With r2SCAN, we obtain for Pt2MnTi in Fm-3m a formation energy of -0.80 eV per atom.
With r2SCAN+U, we obtain for Sn7Ni3Na6O20 in Pm a formation energy of -1.77 eV per atom.
With r2SCAN+rVV10, we obtain for Y(NH2)Te in Pnma a formation energy of -1.04 eV per atom.
With r2SCAN+rVV10, we obtain for AlHg2AgS4 in I-42m a formation energy of -0.54 eV per atom.
Calculations on AgAsF6 in Fm-3m with r2SCAN yield a formation energy of -2.05 eV per atom.
With r2SCAN, we obtain for MnCuF4 in P2_1/c a formation energy of -2.36 eV per atom.
With r2SCAN, we obtain for MgCu2SiS4 in Cmcm a formation energy of -0.80 eV per atom.
With r2SCAN, we obtain for Mo3Li4O11 in C2 a formation energy of -2.22 eV per atom.
Experimentally, Al2S3 (P61) has a formation enthalpy of -724 kJ/mol, or -1.501 eV/atom (single crystal, 298 K). Calculations on Al2S3 in P3m1 with r2SCAN yield a formation energy of -1.23 eV per atom.
With PBE, we obtain for CoW3B3 in Cmcm a formation energy of -0.45 eV per atom.
With r2SCAN+U, we obtain for ThFeI5Br in Cc a formation energy of -1.12 eV per atom.
In the lab, Al2CoO4 (Fd-3m) shows a formation enthalpy of -1946.8 kJ/mol (cubic, 298 K). Calculations on Al2CoO4 spinel with PBE yield a formation energy of -2.34 eV per atom.
With r2SCAN, we obtain for Al4Lu3Eu in I4/mmm a formation energy of -0.37 eV per atom.
With PBE, we obtain for EuPSe3 in P21/c a formation energy of -0.94 eV per atom.
Calculations on KScSiO4 in I-4 with r2SCAN yield a formation energy of -3.04 eV per atom.
With PBE, we obtain for Ca2PN3 in Cmc2_1 a formation energy of -1.02 eV per atom.
With PBE, we obtain for EuAuGe in Imm2 a formation energy of -0.77 eV per atom.
Calculations on LuPbNaO4 in Pmc2_1 with r2SCAN yield a formation energy of -2.20 eV per atom.
With r2SCAN+rVV10, we obtain for NaSbS2 in Fdd2 a formation energy of -0.80 eV per atom.
With r2SCAN, we obtain for ReVTa in I4mm a formation energy of -0.37 eV per atom.
With r2SCAN+rVV10, we obtain for MnFeO3(OH) in P2 a formation energy of -1.72 eV per atom.
Calculations on Be4SiN4 in Cm with r2SCAN yield a formation energy of -1.26 eV per atom.
With r2SCAN, we obtain for Hf5Sn3C in P63/mcm a formation energy of -0.62 eV per atom.
With r2SCAN, we obtain for PtCo7 in P4/mmm a formation energy of -0.03 eV per atom.